Computed values

RPBE ΔSCF on r2SCAN+rVV10 geometries run on clean C54 TiSi2(001) surface, surface Ti atom (bonded to 8 Si, and to S of the adsorbate; level with the adsorbate-free surface's top heavy atom) beside intact adsorbed EtSH, adsorbed at an areal density of 0.64/nm² (remark: its lab check passed, but had no case like this; the thin slab distorts; the surface is metastable, as it has a lower form; its calibration, in a metal, may not carry over) finished: Ti 2p3/2 core-electron binding energy (CEBE) from EF on a scale anchored to one measured line = 453.86 eV
PBEsol ΔSCF on r2SCAN+rVV10 geometries run on bare TiN(100), surface Ti atom (bonded to 5 N, and to O of the adsorbate; 0.1 Å below the adsorbate-free surface's top heavy atom) beside intact adsorbed H2O2, coverage 0.86 per nm² (remark: its lab check passed, but had no case like this; its calibration, in a metal, may not carry over; at best metastable, as a reacted form is lower) finished: Ti 2p3/2 core-electron binding energy (CEBE) from EF on a scale anchored to one measured line = 454.84 eV